First-principles data

compound & symmetry & case & theory & remark & substitution energy E$_{sub}$ [eV] \\
\hline
AgBi$_2$O$_3$F & P2$_1$/m, monoclinic & silver-site magnesium ($\mathrm{Mg_{Ag}}$), 1/4 substitution & HSE06 & doubtful: it includes the strain energy of another functional's geometry & -2.62 \\
PdIn & Pm-3m & Ta substituting for In, 1 in 16 & PBEsol & - & 1.17 \\
Co$_2$HfSi$_2$ & I4/mmm, tetragonal & silicon-site rhodium ($\mathrm{Rh_{Si}}$), 1/10 substitution & SevenNet-0 (machine-learned potential) & - & 1.33 \\
L11 PtCu & - & platinum-site gold ($\mathrm{Au_{Pt}}$), 1/16 substitution & SG4 & doubtful & 0.39 \\
Ba4Sb3 & I-43d & Sr substituting for Ba, 1 in 16 & r²SCAN & - & 0.16 \\
CaZnIn & P31m, trigonal & zinc-site gallium ($\mathrm{Ga_{Zn}}$), 1/9 substitution & LDA & doubtful: it includes the strain energy of another functional's geometry & -0.37 \\
La$_2$Au$_4$GaGe$_3$ & P$\bar{4}$m2, tetragonal & gallium-site thallium ($\mathrm{Tl_{Ga}}$), 1/4 substitution & PBEsol & - & 1.06 \\
Mg$_5$PdIn & P4/mmm, tetragonal & indium-site silver ($\mathrm{Ag_{In}}$), 1/4 substitution & HSE06 & - & 0.29 \\
HfNb$_4$MoN$_6$ & R3, rhombohedral & hafnium-site bismuth ($\mathrm{Bi_{Hf}}$), 1/4 substitution & r²SCAN & doubtful & 8.27 \\
ordered Hf$_{0.25}$Zr$_{0.5}$Ti$_{0.25}$Se$_2$ & P3m1, trigonal & selenium-site phosphorus ($\mathrm{P_{Se}}$) (site 7 of 8), 1/32 substitution & HSE06+D3(BJ) & doubtful: it includes the strain energy of another functional's geometry & 2.30 \\
BaAgSbSe$_3$ & P2$_1$/m, monoclinic & antimony-site bismuth ($\mathrm{Bi_{Sb}}$), 1/4 substitution & r2SCAN+SOC & doubtful: it includes the strain energy of another functional's geometry & -0.24 \\
LiNbO3-type ZnGeO$_3$ & R3c, rhombohedral & zinc-site tellurium ($\mathrm{Te_{Zn}}$), 1/8 substitution & HSE06 & doubtful: two programs disagree under PBEsol & 5.91 \\
Pt$_2$NiCu$_3$ & C2/m, monoclinic & platinum-site iron ($\mathrm{Fe_{Pt}}$), 1/12 substitution & SevenNet-l3i5 (machine-learned potential) & - & 0.46 \\
Sr$_2$CuO$_3$ & Immm, orthorhombic & oxygen-site bromine ($\mathrm{Br_{O}}$) (next to 1 Cu), 1/15 substitution & r²SCAN & - & 2.75 \\
Sn$_2$AsTe & P$\bar{3}$m1, trigonal & tellurium-site phosphorus ($\mathrm{P_{Te}}$) (site 2 of 2), 1/9 substitution & N12 & doubtful: it includes the strain energy of another functional's geometry & 0.69 \\
KGa3 & F222 & Ge substituting for Ga (6-fold site), 1 in 18 & LDA & doubtful: it includes the strain energy of another functional's geometry & 0.66 \\
Cr3Si-type Nb$_3$Rh & - & niobium-site titanium ($\mathrm{Ti_{Nb}}$), 1/24 substitution & PET-MAD-S 1.6 (machine-learned potential) & - & -0.25 \\
VIr$_2$Al$_8$ & Immm, orthorhombic & aluminum-site germanium ($\mathrm{Ge_{Al}}$) (next to 7 Al, 3 Ir and 1 V), 1/32 substitution & r2SCAN-L & doubtful: it includes the strain energy of another functional's geometry & 0.99 \\
Sc$_5$Ge$_2$Te$_2$ & Cmce, orthorhombic & germanium-site arsenic ($\mathrm{As_{Ge}}$), 1/8 substitution & HSE06 & - & -0.68 \\
ordered HgS$_{0.5}$Se$_{0.25}$Te$_{0.25}$ & Pmm2, orthorhombic & selenium-site arsenic ($\mathrm{As_{Se}}$), 1/4 substitution & HSE06 & doubtful: it includes the strain energy of another functional's geometry & 1.53 \\
chalcopyrite AgInSe$_2$ & - & indium-site chromium ($\mathrm{Cr_{In}}$), 1/8 substitution & r²SCAN & - & 0.97 \\
Mg2Ag2In & P4/mbm & Sn substituting for In, 1 in 6 & LDA & doubtful: it includes the strain energy of another functional's geometry & 0.21 \\
Ca$_5$Y$_3$S$_8$ & R$\bar{3}$m, rhombohedral & calcium-site lead ($\mathrm{Pb_{Ca}}$) (site 1 of 3), 1/10 substitution & r2SCAN+SOC & - & 4.45 \\
Cr$_5$MnRh$_6$ & Cmmm, orthorhombic & chromium-site vanadium (site 3 of 3), 1/15 substitution & PBEsol & not the ground state; doubtful & -0.80 \\